Computed values

Within ωB97X-D3(BJ), the gas-phase protolysis WHCp2I + HI → WCp2I2 + H2 is found to have a reaction entropy at 298 K and 1 bar of -37.1 J/(mol K) and a zero-point contribution to the reaction enthalpy of -5.9 kJ/mol.